Computed values

| formula | system | functional | remark | effective correlation energy U_eff at charge state +1 [eV] | effective correlation energy U_eff at charge state 0 [eV] | effective correlation energy U_eff at charge state -1 [eV] |
|---|---|---|---|---|---|---|
| C vacancy near the SiO₂/4H-SiC(11-20) interface | 6.9 Å into the 4H-SiC from interface 1, at a site bonded to 4 Si | HSE | one site in one model; this method missed its lab check | 0.06 | 1.19 | -0.14 |